Computed values

r2SCAN+rVV10 run on (V_S + F) near the interface of monolayer MoS2 with an overlying amorphous SiO2 film, d = 1.5 Å from interface 1 into ML MoS2 (remark: one site in one model; a broken-symmetry spin state; includes a wider rearrangement of the stack; not checked against measurements) finished: binding energy (positive if bound) relative to interstitial F 0.3 Å into the amorphous SiO2 (Fermi level at the CBM of monolayer MoS2) = 0.18 eV